Simulation summary

Task: estimate the DFT (r2SCAN) result for an YRu2SiC(1 1 2) slab (Cmcm).
Answer: specific surface energy 1.78 J/m²

Q: What does DFT (r2SCAN) give for HgCdSeS (R3m)?
A: The mass density is 6.42 g/cm³, the ΔE vs. competing phases is 28 meV/atom and the cohesive energy is 2.26 eV/atom.

Task: estimate the DFT (r2SCAN) result for Ba4RhO6 (I4/mmm).
Answer: shear elastic modulus 45 GPa and Young's modulus E 117 GPa

Q: What does r2SCAN+rVV10 give for InSb4Te7 (P-3m1)?
A: The mass density is 6.43 g/cm³, the ΔE vs. competing phases is 19 meV/atom, the cohesive energy is 2.78 eV/atom and the DOS at the Fermi level is 0.26 per eV per atom.

Q: What does Boltzmann equation in r2SCAN give for PbCu2O2 (C2/c)?
A: The wave-like tunneling fraction of the lattice thermal conductivity at 300 K from the Boltzmann transport equation with r2SCAN is 5.74 %, the lattice thermal conductivity anisotropy ratio κ_max/κ_min at 300 K (BTE, r2SCAN) is 1.36, the smallest principal value of the lattice thermal conductivity tensor at 300 K from the Boltzmann transport equation with r²SCAN is 2.53 W/(m·K), the mean phonon Γ/ω at 300 K (r2SCAN BTE) is 2.23 % and the orientation-averaged phonon thermal conductivity at 300 K from r²SCAN Boltzmann transport calculations is 2.83 W/(m·K).

Task: estimate the DFT (r2SCAN) result for Sc6RuTe2 (P-62m).
Answer: cell volume per atom 22.1 Å^3/atom

Task: estimate the DFT (r2SCAN) result for an Ag2CuTaTe4(1 0 0) slab (P-42m).
Answer: specific surface energy 0.31 J/m²

Task: estimate the optB86b-vdW result for dihafnium selenide (Hf2Se) (P63/mmc).
Answer: mass density 11.69 g/cm³, ΔE vs. competing phases -21 meV/atom and DOS at the Fermi level 0.37 per eV per atom